{"compound": "InCl3 + AlH3 → InHCl2 + AlH2Cl (gas-phase ligand exchange)", "method": "r²SCAN-D4//ωB97X-D3(BJ)", "remark": "not checked against measurements", "ΔHr(T = 298 K) [kJ mol⁻¹]": -78.8}
{"compound": "In-Ga-O in the amorphous phase (In:Ga at. ratio 3:1)", "system": "O atom (bonded to 2 In and 1 Ga; to 3 In and 1 Ga without the defect; 1.84 Å from the defect) at interstitial H (charge +1; as a hydroxyl; nearest metals In at 2.4 Å, Ga at 2.7 Å, In at 2.7 Å, In at 2.8 Å and In at 2.9 Å)", "method": "DFT-r2SCAN", "remark": "not checked against measurements; a learned potential made the glass; without the cell's charged background, about 0.2 eV higher per unit of positive charge; with the core hole its sign may differ", "O 1s BE shift (initial state only) vs. mean O BE of the defect-free film [eV]": -0.26, "initial-state O 1s core-level binding energy shift relative to the same atom in the defect-free structure [eV]": 0.17}
{"compound": "CoSi", "space_group": "P2_13, cubic", "system": "fluorine trapped by the silicon vacancy, 6 Co and 3 Si around the F atom, energy to form the vacancy counted, F2 gas as the F source, removed Si placed in a pure Si reservoir", "method": "r²SCAN+rVV10 on rescaled r²SCAN geometries", "remark": "not checked against measurements", "solution energy E_sol excluding zero-point energy [eV]": 2.22, "solution energy with zero-point vibrational energy (ZPVE) evaluated at the r2SCAN level [eV]": 2.22}
{"compound": "bixbyite In2O3", "system": "Mg atom occupying an In lattice site adjacent to a missing O atom, charge +2, spin 1/2, on the In site with 6 O at a mean 2.19 Å, about C1 symmetry, nucleus: O with 1 Mg at 2.03 Å and 3 In at 2.19 to 2.36 Å, 2.44 Å from the atom with the most spin", "method": "r²SCAN on HSE06 geometries", "¹⁷O nuclear quadrupole coupling e²Qq/h [MHz]": -4.69, "integrated spin magnetization in the atom's Voronoi volume [electrons]": 0.318}
{"compound": "amorphous organosilicate dielectric (SiCOH) averaging 0.67 methyl groups per silicon atom (simulated as Si27C18O45H54)", "system": "reaction Si-CH3 + HBr → Si-Br + CH4 of one molecule with one Si-CH3 bond, site selected as typical, Si–C distance 1.85 Å, first shell of 3 O and 1 C for the attacked Si, 3 H and 1 Si for the leaving C, Si–C–neighbor angles 108°, 112°, 113°", "method": "transition-state theory on r²SCAN+rVV10", "remark": "not checked against measurements; the glass is a bond-switching model; a higher saddle may lie on the way; no tunnelling or back reaction", "log10 of the pre-exponential factor in s⁻¹ at 25 °C, including the zero-point contribution": 11.8, "log10(k/s⁻¹) at 400 °C, with the molecule already next to the bond": -0.8, "log₁₀ k_eff (effective rate per bond in s⁻¹, equilibrium with 1 bar gas, 400 °C)": -5.9, "log10 of the pre-exponential factor in s⁻¹ at 400 °C, including the zero-point contribution": 12.2, "log10(k/s⁻¹) at 900 °C, with the molecule already next to the bond": 4.9, "log₁₀ k_eff (effective rate per bond in s⁻¹, equilibrium with 1 bar gas, 900 °C)": -1.0}
{"compound": "reaction [Co(H2O)6]²⁺ + C4H4O5²⁻ ⇌ [Co(C4H4O5)(H2O)3] + 3 H2O in aqueous solution", "system": "ligand, in any protonation state: L-malate", "method": "PBE0-D3(BJ)/SMD//B3LYP-D4 with no outer waters", "remark": "the same calculation in ωB97M-V/SMD missed its lab check; the method's mean absolute error on like measurements is 8.8 log units", "binding constant expressed as log10 K at 25 °C": 13.6}
{"compound": "paratellurite (TeO2)", "system": "interstitial C atom", "method": "DD-RSH-CAM", "remark": "a lower state may be missing; the host's gap may be too wide; this method missed its lab check", "(4+/2+) CTL above the VBM [eV]": 2.36, "(4+/2+) CTL below the CBM [eV]": 2.57, "(2+/0) CTL above the VBM [eV]": 3.17, "(2+/0) CTL below the CBM [eV]": 1.76, "(0/-) CTL above the VBM [eV]": 3.54, "(0/-) CTL below the CBM [eV]": 1.39}
{"compound": "tetragonal GeO2", "system": "missing Ge atom, charge 0, spin 1, about Cs symmetry, nucleus: O with 2 Ge at 1.78 Å, 2.21 Å from the atom with the most spin, mean of 2 alike", "method": "DFT-HSE06", "remark": "a lower, rearranged state exists; the state is in doubt; the ground state is unsure", "¹⁷O Fermi contact term [MHz]": -27.3, "uniaxial hyperfine constant b of the oxygen-17 nucleus (A∥ = a + 2b) [MHz]": -6.74, "¹⁷O nuclear quadrupole coupling e²Qq/h [MHz]": 6.85, "η_EFG": 0.88, "integrated spin magnetization in the atom's Voronoi volume [electrons]": 0.084, "PAW-sphere s spin population of the atom [electrons]": 0.007}
{"compound": "product complex for the gas-phase ligand-exchange reaction SnCl4 + Zn(C2H5)2 → Sn(C2H5)Cl3 + Zn(C2H5)Cl", "system": "singlet state", "method": "PW6B95-D3(BJ)//ωB97X-D3(BJ)", "remark": "not checked against measurements", "H(298 K) − ΣH(free reactants, 298 K) [kJ mol⁻¹]": -149.5}
{"compound": "Si(110), with one H on each top Si atom", "system": "etch step (*Si)(*SiH)2SiF + HF(g) + H2O(g) → (*SiH)2SiF2 + *SiH + H2O(g) (HF breaking the Si-Si back bond, with H2O as the proton's relay), 1.25 nm² cell", "method": "HSE06-D3(BJ)//r²SCAN+rVV10 with a ωB97M-V cluster correction", "remark": "r2SCAN+rVV10 missed its lab check on barriers; a higher saddle may lie on the way; the saddle covers only part of the step", "forward barrier from the adsorbed state [eV]": 1.52, "transition-state energy relative to the separated reactants [eV]": 0.78, "backward barrier from the surface-bound products [eV]": 2.00}
{"compound": "Li–N pair (neutral atoms, isolated)", "system": "screened-to-unscreened ratio of the internuclear potential, for the lowest state found", "method": "scalar-relativistic r²SCAN", "remark": "not checked against measurements", "ratio of the interatomic potential to the unscreened nuclear Coulomb repulsion at 1.2 Å": 0.00801, "ratio of the interatomic potential to the unscreened nuclear Coulomb repulsion at 1.3 Å": 0.00189, "ratio of the interatomic potential to the unscreened nuclear Coulomb repulsion at 1.4 Å": -0.00243, "ratio of the interatomic potential to the unscreened nuclear Coulomb repulsion at 1.5 Å": -0.00533}
{"compound": "hydroxylated α-cristobalite SiO2(101) with 4.9 single silanols per nm²", "system": "etch step (*O)3SiF + HCl(g) → (*O)2SiClF + *OH (HCl breaking the Si-O back bond), cell area 1.63 nm²", "method": "transition-state theory on rev-vdW-DF2//r²SCAN+rVV10", "remark": "r2SCAN+rVV10 missed its lab check on barriers", "log10 of the reaction rate per free site (s⁻¹) from the gas at 1 Torr and 25 °C": -17.5, "log10 of the reaction rate per free site (s⁻¹) from the gas at 1 Torr and 250 °C": -9.1, "log10 of the reaction rate per free site (s⁻¹) from the gas at 1 Torr and 600 °C": -4.5, "log10 k_ads→TS (s⁻¹) at 25 °C, adsorbed state as reactant": -14.8, "log10 k_ads→TS (s⁻¹) at 250 °C, adsorbed state as reactant": -3.4, "log10 k_ads→TS (s⁻¹) at 600 °C, adsorbed state as reactant": 2.7}